Calculated properties

ZnPb3SSe3 (space group Amm2, orthorhombic) | DFT-HSE06 | calculated smallest direct gap: 1.014 eV
Ni2PbBr6 (space group P-31m, trigonal) | rVV10 | ΔHf: -0.78 eV atom⁻¹